1. Ga2MgN4Sn (No. 121): GW (G₀W₀@r2SCAN) calculated least direct gap 2.62 eV, quasiparticle weight at valence top 0.77, quasiparticle weight at conduction bottom 0.81, calculated band gap with spin-orbit coupling 2.62 eV, calculated least direct gap with spin-orbit coupling 2.62 eV
2. Cs2TlIBr2 (I4/mmm): r2SCAN+rVV10 volume 45.2 Å³ per atom
3. Na2SiO2(OH)2·4H2O (No. 2): r2SCAN+rVV10 volume 9.2 Å³ per atom
4. HfP4Y2Zr (No. 10): DFT-r2SCAN volume 20.2 Å³ per atom